compound, symmetry, case, functional, remark, result
a shorted capacitor of polar (Pca21) Hf0.5Zr0.5O2 (001) between Mo(110) electrodes, -, "8 cation planes thick, ordered alloy, bcc Mo strained to fit the film, abrupt single-domain model, polarization counted from cubic fluorite, with Ta in place of the metal of the electrode's first plane at its top interface, at the bottom electrode", r2SCAN+rVV10, this method missed its lab check; includes any change in the interface's bonding, change in electron barrier height on polarisation reversal (pointing away from the electrode minus towards it) 0.07 eV; effective screening length λ_eff 0.006 Å
protolytic elimination of HCl from BHCl2 + H2 to form BH2Cl in the gas phase, -, -, ωB97X-D3(BJ), -, "first reactant's reacting B–Cl bond length 1.74 Å; Mayer bond order in reactant 1 of the B–Cl bond involved in the reaction 1.32; net charge on the B atom in reactant 1 by Hirshfeld partitioning 0.16 e; r_H–H (reacting bond, reactant 2) 0.76 Å; Mayer bond order of the reactive hydrogen–hydrogen bond in reactant 2 1.00"
Cu, Fm-3m, La on Cu's site, DFT (r2SCAN), not checked against measurements, La defect formation energy (reference: elemental bulk La) 2.13 eV
TiO2 in the rutile structure with Gd on 1 of the Ti sites and H on 1 of the interstitial sites in 16 formula units, -, "lowest-energy arrangement identified, unstressed, P1, a ≤ b in the ideal rutile setting, single-domain constant-strain response at 0 K", r2SCAN+rVV10 with PBEsol's Born charges and ε∞, "this method missed its lab check; the rutile cell can't hold a distortion that may lower it; seems to include a switch that may be irreversible; the cell is polar, so this may be a frozen ferroelectric's response; undoped rutile TiO2 comes out much too soft", "dielectric constant along c between fields of ±1 MV/cm 260; induced polarization at 1 MV/cm in the stiffer direction along the c axis 15.31 μC/cm²; U_stored (1 MV/cm, E ∥ c, stiffer polarity) 7.09 J/cm³; field-induced polarisation along c at 1 MV/cm, softer sense 30.56 μC/cm²; volumetric energy density stored on charging to 1 MV/cm along c with the softer bias polarity 11.95 J/cm³"
cubic BN (F-43m) with a 3.12% C fraction on the N sublattice (2.7×10²¹ cm⁻³), -, "periodic dopant array, charge state q = 0, cell fixed to the undoped r2SCAN lattice, local symmetry -43m, no SOC", TASK on r2SCAN geometries, "not checked against measurements; another form is close in energy, and other methods may prefer it", dopant-induced energy shift of the lowest-lying state split from the valence-band edge -1.020 eV; VBM spectral weight (lowest split component) 15 %; doping shift ΔEv of the second-lowest-energy component of the split VB edge 0.380 eV; spectral weight of the second-lowest VBM-derived level 84 %
amorphous indium gallium oxide with an atomic In:Ga ratio of 1:2, -, "O atom (bonded to 1 In and 2 Ga; 3.41 Å from the defect) at interstitial H (charge -1; as H on metal; nearest metals In at 1.7 Å, In at 2.3 Å, Ga at 3.0 Å, In at 3.1 Å and Ga at 3.1 Å)", DFT (r2SCAN), such values missed their lab check; a learned potential made the glass; usually not the lowest form at this charge, C_Q(¹⁷O) 6.06 MHz; ηQ 0.39
perovskite-type BaTiO3/CaTiO3 superlattice with (111) interfaces, -, "3/1 cation-plane stacking, zero stress, P1 symmetry, pseudocubic a ≤ b ≤ c", DFT (LDA), the same calculation in PBEsol on the r2SCAN+rVV10 structure missed its lab check, ε∞ along a 6.32; ε∞ along b 6.31; optical-frequency dielectric constant for E ∥ c 5.77
bixbyite diindium trioxide, "Ia-3, no. 206", "vacancy-magnesium pair (V_In–Mg_In), at In sites with 6 O neighbors (average 2.18 Å) and 6 O neighbors (average 2.19 Å), spin moment 3 μB in the +1 charge state and 2 μB in the 0 charge state", HISS, "the same atoms are lower as another defect; from an extrapolated curve; such barriers missed their lab check, and real ones can be far lower", "height of the crossing point above the initial-state minimum in the configuration coordinate diagram, electron capture at q = +1 0.22 eV"
RuAl (ruthenium monoaluminide), "Pm-3m, no. 221", "La in solid solution, chemical-potential range limited by precipitation of the pure elements or by vacancies forming spontaneously, without other compounds as competing phases", RPBE on r2SCAN geometries, the same calculation in r2SCAN missed its lab check; this route is in doubt, "activation energy for Ru-vacancy-mediated diffusion at equilibrium under Ru-rich conditions, referenced to the most stable site 4.58 eV; equilibrium activation energy for diffusion by the Al vacancy mechanism, relative to its most stable site (Ru-rich limit) 4.79 eV; equilibrium activation energy for diffusion by the Ru vacancy mechanism, relative to its most stable site (Al-rich limit) 2.10 eV; activation energy for Al-vacancy-mediated diffusion at equilibrium under Al-rich conditions, referenced to the most stable site 7.38 eV"
gas-phase reaction Hf(CH3O)(MeCp)2(CH3) + B(OH)(OSiH3)2 → Hf(OB(OSiH3)2)(CH3O)(MeCp)2 + CH4, -, second reactant: a molecular model of boron's hydroxyl; surface modeled: silica, PBE0-D3(BJ)//ωB97X-D3(BJ), not checked against measurements, ΔrH(298 K) -176.9 kJ mol⁻¹
ZrSi2 (zirconium disilicide), "Cmcm, no. 63", iron at an interstitial site, optB86b-vdW on r2SCAN geometries, not checked against measurements, Fe defect formation energy (reference: elemental bulk Fe) -1.02 eV
As vacancy near the Al2O3/GaAs(001) interface with As termination, -, "IF 1, upper As-terminated (001) GaAs face against Al2O3, depth 0.7 Å in GaAs, NN: 2 Al, 2 Ga", HISS, one site in one model; includes a wider rearrangement of the stack; the defect moves or rebonds away from this site; the same calculation in HSE06 missed its lab check, 0/-1 trap level above the GaAs valence band edge 0.53 eV
INT2 for Si–O cleavage by HF in the SiO2 cluster model Si(OH)2F-OSi(OH)3 in aqueous solution, -, "6 further explicit waters, etchant at 1 mol/L, associative path; at this point: adduct", ωB97M-V/SMD//B3LYP-D4, -, Wiberg bond index of the Si–O bond to the leaving group 0.35; intrinsic atomic orbital partial charge on the central silicon atom 1.99 e; IAO charge q(O) of the leaving atom -0.87 e
bare (001) facet of the β polymorph of Mo2N, -, "ordered monolayer of the amine C4H11N (R-NH2 → RNH2*, R = butyl), molecular coverage 5.54 nm⁻², 1 per periodic cell", BEEF-vdW on rev-vdW-DF2 geometries, "this kind of calculation missed its lab check; r2SCAN+rVV10's magnetism here may be an artefact; such changes were mostly too negative; its size may be too small, as electrons can leak through the layer", ΔWF upon coating -2.07 eV
monoclinic HfO2, P21/c, "Sn on Hf's site next to Zr on Hf's site, charge 0", DFT (r2SCAN), -, atoms-in-molecules (AIM) charge of one oxygen atom 4.0 Å from the defect's center -1.34 e; atoms-in-molecules (AIM) charge of one oxygen atom 4.1 Å from the defect's center -1.35 e; atoms-in-molecules (AIM) charge of one hafnium atom 4.6 Å from the defect's center 2.65 e
interstitial-type O defect near the boundary of non-crystalline HfO2 on non-crystalline Al2O3, -, "3.2 Å into the amorphous HfO2 layer from interface #2, charge-+2 geometry bonded to 1 Al + 1 Hf + 1 O, charge--2 geometry bonded to 1 Al + 2 Hf", hybrid DFT (HSE06), one site in one model; this method missed its lab check, "isotropic part of the 17O hyperfine tensor at the atom with the largest spin, charge state -1 -47.2 MHz"